Task: estimate the rev-vdW-DF2 result for InVP2Cl2 [No. 6].
Answer: min. Cl–1NN distance 2.343 Å and distance from Cl to its farthest first-shell neighbor 2.516 Å

Task: estimate the DFT-PBEsol result for Zn3As2S2Cl8 [C2/m].
Answer: min. Cl–1NN distance 2.242 Å and distance from Cl to its farthest first-shell neighbor 2.688 Å